Calculated properties

DFT (r2SCAN) gives tetragonal Zn<sub>3</sub>Cd<sub>2</sub>S<sub>4</sub>Se (space group I-4m2, tetragonal) a static relative permittivity of 9.2.
PET-OMAD-S (machine-learned potential) gives tetragonal Zn<sub>4</sub>MgS<sub>5</sub> (space group I-4, tetragonal) a lowest optical-branch frequency at the BZ center (negative for an imaginary mode) of 91.83 1/cm.